{"formula": "aqueous [SrF(H2O)7]⁺", "case": "square antiprismatic, singlet", "xc": "B3LYP-D4/C-PCM with 12 explicit outer waters", "mean length of the Sr–F bonds [Å]": 2.461, "mean Sr–O(aqua) distance [Å]": 2.693, "number of hydrogen bonds donated to outer-sphere water molecules": 14, "number of hydrogen bonds donated to the solute by outer-shell water molecules": 9}